Calculated properties

Compound  Symmetry  Case  Method  Remark  Calculated band gap [eV]  observed
RaSiO2S  P212121  -  HSE06  -  5.10  -
cesium thioantimonate(V)  I$\bar{4}$3m, #217  -  HSE06  -  3.38  -
CdSbS$_{2}$Br  C2/m, #12  -  G0W0 with spin-orbit coupling  -  2.50  -
cuprous bromide-IV  P4/nmm, #129  -  HSE06  -  2.54  CuBr (cubic, F-43m): band gap 2.94 eV (300 K, direct)
WFeBa$_{2}$O$_{6}$  I4/mmm, #139  -  r²SCAN+U  -  1.57  -
HSi2O3F  C2  -  HSE06  -  8.15  -
cubic potassium bromoplatinate  Fm$\bar{3}$m, #225  -  DD-r²SCANH with spin-orbit coupling  -  2.75  -
AgCeNSe  P4/nmm  -  HSE06  -  1.58  -
Sn$_{2}$Pt$_{3}$Pd$_{3}$Si  P$\bar{6}$2m, #189  no spin  r²SCAN  -  0.00  -
Ni$_{13}$Li$_{6}$Si$_{6}$O$_{32}$  P$\bar{1}$, #2  -  r²SCAN+U  -  0.00  -
AgLuSe$_{2}$  P$\bar{3}$m1, #164  -  HSE06  -  1.95  -
WTl$_{2}$NaF$_{6}$  Fm$\bar{3}$m, #225  -  r²SCAN  -  0.79  -
GaRbSe$_{2}$  I$\bar{4}$2d, #122  -  r²SCAN+rVV10  -  2.22  -
W$_{2}$La$_{3}$N$_{7}$  Fmm2, #42  -  r²SCANh  -  1.50  -
lanthanum disulphide  Pnma, #62  -  HSE06  -  1.30  -
AuSrSb  P6$_{3}$/mmc, #194  -  HSE06  -  0.00  -
Ca2TiSiO6  Fm-3m  -  r²SCANh  -  3.80  -
Pt2Te3  R-3m  -  PBE  -  0.00  -
K5InSn3  P21/m  -  r²SCAN  -  0.65  -
calcite-type gallium orthoborate  R$\bar{3}$c, #167  -  r²SCAN  -  4.95  -
ErNaCs$_{2}$F$_{6}$  Fm$\bar{3}$m, #225  -  r²SCAN0  4f levels left out  10.66  -
Nb$_{2}$HgCTe$_{2}$  P$\bar{3}$m1, #164  -  r²SCAN  -  0.00  -
half-Heusler BiRhHf  -  -  PBE  -  0.05  -
CuLi$_{2}$CsS$_{2}$  I4/mmm, #139  -  HSE06  -  3.71  -